RPBE ΔSCF on r²SCAN+rVV10 geometries predicts that a surface Pt atom (bonded to 9 Pt, and to Si of the adsorbate; 0.2 Å above the adsorbate-free surface's top heavy atom) beside reacted SiMe3Cl (split into C3H9Si (on Pt) and Cl (on Pt)) on pristine Pt(111) (surface concentration Γ = 0.94 nm⁻²) (remark: its lab check passed, but had no case like this; other products may be lower) has a Pt 4f7/2 binding energy (referenced to the Fermi level, calibrated to one measured line) of 71.36 eV and a Pt 4f7/2 binding energy shift relative to the substrate peak of 0.29 eV.